Q: What does r2SCAN give for TiAs [P63/mmc]?
A: The ρ is 5.90 g/cm^3, the energy above the convex hull of competing phases is -156 meV per atom, the cohesive energy is 4.83 eV per atom and the DOS at the Fermi level is 0.47 per eV per atom.

Task: estimate the r²SCAN+rVV10 result for c-ZrO2.
Answer: ρ 6.25 g/cm^3, energy above the convex hull of competing phases 46 meV per atom and cohesive energy 7.63 eV per atom
In the lab, it shows a density of 5.89 g/cm³ (cubic, single crystal). In the lab, ZrO2 (phase not stated) shows a cohesive energy of 7.6 eV per atom.

Q: What does r2SCAN give for LaAsSe [Pnma]?
A: The ρ is 6.27 g/cm^3, the energy above the convex hull of competing phases is 15 meV per atom, the cohesive energy is 4.89 eV per atom and the DOS at the Fermi level is 0.00 per eV per atom.

Q: What does r2SCAN give for NdBi2O4Cl [P4/mmm]?
A: The ρ is 7.85 g/cm^3 and the energy above the convex hull of competing phases is -59 meV per atom.

Q: What does r2SCAN give for CaCu4P2 [P42/mnm]?
A: The ρ is 5.96 g/cm^3, the energy above the convex hull of competing phases is -24 meV per atom, the cohesive energy is 4.00 eV per atom and the DOS at the Fermi level is 0.17 per eV per atom.

Task: estimate the r2SCAN result for SrPbLa8Si6O26 [P3].
Answer: ρ 5.56 g/cm^3, energy above the convex hull of competing phases -2 meV per atom and cohesive energy 6.74 eV per atom

Task: estimate the PBEsol result for D022 NbPd3 [I4/mmm].
Answer: ρ 11.43 g/cm^3, energy above the convex hull of competing phases -50 meV per atom and DOS at the Fermi level 0.47 per eV per atom

Task: estimate the r2SCAN result for LiTh2Si2 [P4/mbm].
Answer: ρ 7.47 g/cm^3, cohesive energy 5.19 eV per atom and DOS at the Fermi level 0.209 per eV per atom

Q: What does r²SCAN+U give for CuNiPdO4 [Imma]?
A: The ρ is 6.46 g/cm^3 and the energy above the convex hull of competing phases is 25 meV per atom.

Q: What does r²SCAN+rVV10 give for USnTe4 [Cmc21]?
A: The ρ is 6.98 g/cm^3, the energy above the convex hull of competing phases is 35 meV per atom and the cohesive energy is 3.85 eV per atom.

Q: What does r2SCAN give for Hf3Zr6N [Cmc2_1]?
A: The ρ is 8.61 g/cm^3, the energy above the convex hull of competing phases is 24 meV per atom, the cohesive energy is 6.23 eV per atom and the DOS at the Fermi level is 0.67 per eV per atom.

Task: estimate the r²SCAN+rVV10 result for Li5Mg [Amm2].
Answer: ρ 0.79 g/cm^3, energy above the convex hull of competing phases 5 meV per atom, cohesive energy 1.67 eV per atom and DOS at the Fermi level 0.43 per eV per atom

Q: What does r2SCAN give for Sr2NiScPO3 [P4/nmm]?
A: The ρ is 4.79 g/cm^3, the energy above the convex hull of competing phases is -8 meV per atom, the cohesive energy is 5.65 eV per atom and the DOS at the Fermi level is 0.18 per eV per atom.

Q: What does r2SCAN give for MgGeAs2 [I-42d]?
A: The ρ is 4.15 g/cm^3, the energy above the convex hull of competing phases is 8 meV per atom and the cohesive energy is 3.19 eV per atom.

Task: estimate the r²SCAN+rVV10 result for Na2Sn2Se3 [P2_1/c].
Answer: ρ 4.58 g/cm^3, energy above the convex hull of competing phases 60 meV per atom and cohesive energy 3.25 eV per atom

Q: What does r2SCAN give for Ti3NiC [Cmcm]?
A: The ρ is 5.41 g/cm^3, the energy above the convex hull of competing phases is 19 meV per atom, the cohesive energy is 5.85 eV per atom and the DOS at the Fermi level is 0.66 per eV per atom.

Task: estimate the r2SCAN result for Ti3PtN [Cmcm].
Answer: ρ 8.57 g/cm^3, energy above the convex hull of competing phases 39 meV per atom, cohesive energy 6.22 eV per atom and DOS at the Fermi level 0.65 per eV per atom

Task: estimate the r2SCAN result for ZrTi4TaN8 [Amm2].
Answer: ρ 6.72 g/cm^3, energy above the convex hull of competing phases 28 meV per atom, cohesive energy 6.70 eV per atom and DOS at the Fermi level 0.08 per eV per atom

Task: estimate the r2SCAN result for BaAg2SnS4 [I222].
Answer: ρ 4.90 g/cm^3, energy above the convex hull of competing phases -45 meV per atom and cohesive energy 3.77 eV per atom
Experimentally, BaAg2SnS4 (I222) has a density of 5.003 g/cm³ (orthorhombic, single crystal, X-ray density).

Task: estimate the r²SCAN+U result for YCrO3 [Pnma].
Answer: ρ 5.73 g/cm^3 and energy above the convex hull of competing phases -59 meV per atom
In experiments on it, the density is 5.746 g/cm³ (perovskite, from unit-cell volume).

Q: What does r²SCAN+rVV10 give for Mg3Pd4In2 [P-3m1]?
A: The ρ is 8.01 g/cm^3, the energy above the convex hull of competing phases is 22 meV per atom, the cohesive energy is 3.79 eV per atom and the DOS at the Fermi level is 0.35 per eV per atom.

Q: What does r²SCAN+rVV10 give for Ni7GeC32O32 [R3] (NSP calculation)?
A: The ρ is 1.97 g/cm^3, the cohesive energy is 5.80 eV per atom and the DOS at the Fermi level is 0.31 per eV per atom.

Q: What does r²SCANh give for Ba8CrZn7As8F8 [I-4m2]?
A: The ρ is 5.70 g/cm^3 and the energy above the convex hull of competing phases is 8 meV per atom.

Q: What does r²SCAN+rVV10 give for WSeS [P-3m1]?
A: The ρ is 8.43 g/cm^3, the energy above the convex hull of competing phases is 11 meV per atom and the cohesive energy is 5.48 eV per atom.

Q: What does r²SCAN+rVV10 give for Ag2ZnSiTe4 [I-42m]?
A: The ρ is 5.78 g/cm^3, the energy above the convex hull of competing phases is 34 meV per atom and the cohesive energy is 3.02 eV per atom.

Q: What does r2SCAN give for Sr2Sc2O5 [C2/m]?
A: The ρ is 4.55 g/cm^3, the energy above the convex hull of competing phases is 86 meV per atom and the cohesive energy is 6.27 eV per atom.

Q: What does r2SCAN give for Ni6GaSi [P4/mmm]?
A: The ρ is 8.70 g/cm^3, the energy above the convex hull of competing phases is -1 meV per atom, the cohesive energy is 4.79 eV per atom and the DOS at the Fermi level is 0.63 per eV per atom.

Task: estimate the r2SCAN result for Rb3KO2 [C2/m].
Answer: ρ 3.68 g/cm^3, energy above the convex hull of competing phases 5 meV per atom and cohesive energy 2.54 eV per atom

Task: estimate the r2SCAN result for eta2-CuAl.
Answer: ρ 5.51 g/cm^3, energy above the convex hull of competing phases -13 meV per atom, cohesive energy 3.99 eV per atom and DOS at the Fermi level 0.19 per eV per atom
In the lab, CuAl (C2/m) shows a density of 5.31 g/cm³ (η).

Q: What does r2SCAN give for YHf15N8 [Imm2]?
A: The ρ is 12.76 g/cm^3, the energy above the convex hull of competing phases is 46 meV per atom, the cohesive energy is 7.06 eV per atom and the DOS at the Fermi level is 0.41 per eV per atom.

Task: estimate the r2SCAN result for Sr3AlAs3 [Cmce].
Answer: ρ 4.24 g/cm^3, energy above the convex hull of competing phases -42 meV per atom and cohesive energy 3.79 eV per atom
When Sr3AlAs3 (orthorhombic) is measured, the density is 4.29 g/cm³ (200 K, from X-ray cell).

Task: estimate the r2SCAN result for defect chalcopyrite ZnGa2S4 [I-4].
Answer: ρ 3.77 g/cm^3, energy above the convex hull of competing phases -30 meV per atom and cohesive energy 3.60 eV per atom
In experiments on it, the density is 3.8 g/cm³ (thiogallate).